Crystal; Space group; Method; Remark; Result
ScTi2TaO8; #119; r²SCAN; -; orientationally averaged effective hole mass (harmonic average) 6.098 m₀
ScSbCo2O6; #146; r²SCAN; "not the ground state; doubtful"; orientationally averaged effective hole mass (harmonic average) 5.650 m₀
ordered Al0.25Ga0.75Se; #5; GGA-PBEsol; doubtful; orientationally averaged effective hole mass (harmonic average) 0.562 m₀
Na4RaP2; #166; r²SCAN+D3(BJ)+SOC; -; orientationally averaged effective hole mass (harmonic average) 0.462 m₀
Rb2KInI4; #10; optB88-vdW; doubtful; orientationally averaged effective hole mass (harmonic average) 1.584 m₀
Cd2SiSeS3; #1; HSE; doubtful; orientationally averaged effective hole mass (harmonic average) 0.751 m₀
Pb2Cd2S3Te; Pm; vdW-DF3-opt1; -; orientationally averaged effective hole mass (harmonic average) 0.522 m₀
LiYI4; #12; rVV10; -; "orientationally averaged effective hole mass (harmonic average) 0.765 m₀; Voigt–Reuss–Hill shear modulus 8.81 GPa; Young's modulus E in the Hill approximation 22.49 GPa; Voigt-Reuss-Hill Poisson ratio ν_VRH 0.276"
ScGaAl2N4; P-42m; DFT-LDA; -; orientationally averaged effective hole mass (harmonic average) 2.762 m₀
ordered AuBr0.5I0.5; #101; r²SCAN+D3(BJ); -; orientationally averaged effective hole mass (harmonic average) 0.585 m₀
K2MgZnAu2Se4; C222; optB88-vdW; doubtful; orientationally averaged effective hole mass (harmonic average) 0.446 m₀
Ca2ZnAsSb; #36; DFT-LDA; -; orientationally averaged effective hole mass (harmonic average) 0.249 m₀
ordered Ba2AsBr0.5I0.5; #166; GGA-PBEsol; doubtful; orientationally averaged effective hole mass (harmonic average) 1.126 m₀
Mg2SnTe3; Immm; r²SCAN; doubtful; orientationally averaged effective hole mass (harmonic average) 0.210 m₀
ordered In0.25Ga0.5Al0.25Sb; #160; r²SCAN; doubtful: the gap is so narrow that the bands may be inverted; orientationally averaged effective hole mass (harmonic average) 0.070 m₀
ZnScGaSe2STe; #1; LAK; doubtful; orientationally averaged effective hole mass (harmonic average) 1.127 m₀